Simulation summary

PBEsol on HSE06 geometries predicts that a nearest-neighbor N(C)–Cl(C) pair in 4H-silicon carbide (4H polytype, charge +1, spin 1/2, on the hexagonal site of C and the hexagonal site of C, about C1 symmetry, nucleus: C with 4 Si at 1.83 to 1.90 Å, 1.83 Å from the atom with the most spin) has an isotropic ¹³C hyperfine coupling constant of 23.6 MHz, an anisotropic ¹³C HFC A_aniso (A∥ = A_iso + 2A_aniso) of 1.84 MHz and a spin-up minus spin-down electron count in the atom's Voronoi cell of 0.028 electrons.
DD-PBE0 on HSE06 geometries gives Pd(C) in C (carbon) (space group Fd-3m) (charge 0, spin 1, about C3v symmetry, nucleus: C with 4 C at 1.52 to 1.55 Å, 3.93 Å from the atom with the most spin, mean of 6 alike) an isotropic ¹³C hyperfine coupling constant of 17.9 MHz, an anisotropic ¹³C HFC A_aniso (A∥ = A_iso + 2A_aniso) of 1.91 MHz and a spin-up minus spin-down electron count in the atom's Voronoi cell of 0.030 electrons.